DFT results

According to PBEsol on rescaled r2SCAN geometries, brittle cleavage along a (111) sheet of Rh solutes occupying Cu lattice sites in Cu (copper) (space group Fm3̄m) (Rh coverage 4.52 atoms nm⁻² or 1 per 4 primitive 1×1 cells, no net cell charge, cleavage through a 2.06 Å interlayer gap) (remark: not checked against measurements) has a change in rigid work of separation per Rh atom relative to the pure crystal of 0.22 eV, an ideal cleavage strength (rigid separation, estimated at the opening where the r2SCAN stress peaks) of 25.7 GPa and a relative change in peak traction compared with the pure crystal, estimated at the r2SCAN peak opening of 8.4 %.